Computed values

Ti4NbBi4 (space group I4/m) by DFT (PBEsol) → net magnetic moment 0.0 μB/atom
orthorhombic barium hydroxybromide (space group Pnma, #62) by DFT (r2SCAN) → net magnetic moment 0.0 μB/atom
CuC4H4O4·H2O (space group P-1) by r²SCAN+rVV10 → net magnetic moment 0.0 μB/atom
MnSc2O4 (space group Fd-3m) by hybrid DFT (HSE06) → net magnetic moment 0.0 μB/atom